r2SCAN meta-GGA predicts that the (101) surface of Ti4SiBi2 (space group I4/mcm) (8.9 Å film) has a surface energy of 1.46 J/m2. HSE12 gives the (010) surface of Y2CoSi2 (space group C2/m) (6.1 Å film) (remark: doubtful: it includes the strain energy of another functional's geometry) a surface energy of 1.65 J/m2. r2SCAN meta-GGA gives the (001) surface of Nb6WMo5 (space group Immm) (13.6 Å film) a surface energy of 2.73 J/m2. HSE06 hybrid DFT gives the (010) surface plane of SnGeSeTe (space group Cc, #9) (4.2 Å film) (remark: doubtful: it includes the strain energy of another functional's geometry) a surface energy of 0.13 J/m2. DFT-LDA gives the (001) surface of IrPTe (space group P21/c) (9.1 Å film) (remark: doubtful: it includes the strain energy of another functional's geometry) a surface energy of 1.23 J/m2. DFT (PBEsol) gives the (100) surface plane of AuPt2La2 (space group P4/mbm, #127) (11.5 Å film) a surface energy of 1.25 J/m2. HISS gives the (100) surface plane of Al4GaPSb4 (space group Imm2, #44) (8.5 Å film) (remark: doubtful: it includes the strain energy of another functional's geometry) a surface energy of 0.66 J/m2. HSE06 hybrid DFT gives the (110) surface of WAs2 (space group Cmc21) (12.6 Å film) (remark: doubtful: it includes the strain energy of another functional's geometry) a surface energy of 1.89 J/m2. rVV10 gives the (10-10) surface of Cu5Al (space group P-62m) (15.3 Å film) (remark: doubtful: it includes the strain energy of another functional's geometry) a surface energy of 1.75 J/m2. r2SCAN meta-GGA predicts that the (010) surface plane of Pd5Te (space group C2/m, #12) (7.9 Å film) has a surface energy of 1.47 J/m2. r2SCAN+D4 predicts that the (11-20) surface of InAlBP3 (space group P3m1) (9.3 Å film) (remark: doubtful: it includes the strain energy of another functional's geometry) has a surface energy of 0.54 J/m2. DFT (PBEsol) gives the (100) surface of InAl2NP2 (space group I-4m2) (7.5 Å film) a surface energy of 0.77 J/m2. PET-OMat-S+D3(BJ) (machine-learned potential) gives the (11-20) surface of MgCdHg2Te4 (space group R3m) (9.2 Å film) a surface energy of 0.33 J/m2. HSE06 hybrid DFT gives the (10-10) surface plane of Ga3AuLa3Ge2 (space group P-62m, #189) (12.6 Å film) (remark: doubtful: it includes the strain energy of another functional's geometry) a surface energy of 0.80 J/m2. r2SCAN meta-GGA predicts that the (001) surface plane of Ni2PtCo3 (space group I4_1/amd, #141) (5.3 Å film) has a surface energy of 2.55 J/m2. r2SCAN+rVV10 predicts that the (110) surface plane of Sn2Mg5 (space group Ibam, #72) (13.1 Å film) (remark: doubtful: it includes the strain energy of another functional's geometry) has a surface energy of 0.62 J/m2. rMS-RPBEl predicts that the (100) surface plane of RuPdSrGe2 (space group I-4m2, #119) (8.4 Å film) (remark: doubtful: it includes the strain energy of another functional's geometry) has a surface energy of 1.21 J/m2. DFT-LDA predicts that the (11-20) surface plane of Bi2Na5Cs (space group P3m1, #156) (10.9 Å film) (remark: doubtful: it includes the strain energy of another functional's geometry) has a surface energy of 0.38 J/m2. MACE-MPA-0 (machine-learned potential) predicts that the (110) surface plane of ZnPt5Co4 (space group P4/mmm, #123) (3.8 Å film) has a surface energy of 1.94 J/m2. vdW-DF3-opt1 predicts that the (100) surface plane of NbZr4N4 (space group I4/m, #87) (10.6 Å film) (remark: doubtful: it includes the strain energy of another functional's geometry) has a surface energy of 2.38 J/m2. r2SCAN meta-GGA predicts that the (10-10) surface of CePtIn (space group P-62m) (6.5 Å film) (remark: doubtful: it includes the strain energy of another functional's geometry) has a surface energy of 1.37 J/m2. BEEF-vdW predicts that the (11-20) surface plane of Bi2Ti3HfP2 (space group P3m1, #156) (9.2 Å film) (remark: doubtful: it includes the strain energy of another functional's geometry) has a surface energy of 1.43 J/m2. HSE06 hybrid DFT predicts that the (11-20) surface plane of Al4NiPtRu2 (space group R-3m, #166) (10.5 Å film) (remark: doubtful: it includes the strain energy of another functional's geometry) has a surface energy of 2.02 J/m2. SevenNet-0 (machine-learned potential) gives the (11-20) surface plane of BiBaLi (space group P6_3/mmc, #194) (5.0 Å film) a surface energy of 0.44 J/m2. HSE06 hybrid DFT gives the (11-20) surface plane of In5AsSb4 (space group R-3m, #166) (8.4 Å film) (remark: doubtful: it includes the strain energy of another functional's geometry) a surface energy of 0.41 J/m2. DFT-LDA predicts that the (11-20) surface plane of Sc2SiS (space group R-3m, #166) (3.7 Å film) (remark: doubtful: it includes the strain energy of another functional's geometry) has a surface energy of 1.40 J/m2. MACE-MPA-0 (machine-learned potential) predicts that the (100) surface of U2Fe2Sn (space group P4/mbm) (10.8 Å film) has a surface energy of 1.36 J/m2. SevenNet-l3i5 (machine-learned potential) gives the (100) surface of TlInF3 (space group I4/mmm) (8.6 Å film) a surface energy of 0.15 J/m2. DFT (PBEsol) predicts that the (110) surface plane of In2SbTe (space group P4/mmm, #123) (9.1 Å film) has a surface energy of 0.33 J/m2. r2SCAN+SOC predicts that the (010) surface plane of InPt2SrSb (space group P2_1/m, #11) (9.0 Å film) (remark: doubtful: it includes the strain energy of another functional's geometry) has a surface energy of 0.82 J/m2. HSE06 hybrid DFT predicts that the (110) surface plane of Zn8Ta (space group I4/mmm, #139) (11.6 Å film) (remark: doubtful: it includes the strain energy of another functional's geometry) has a surface energy of 0.87 J/m2. DFT (PBEsol) predicts that the (001) surface plane of TlBeBr3 (space group C2/m, #12) (21.7 Å film) has a surface energy of 0.03 J/m2.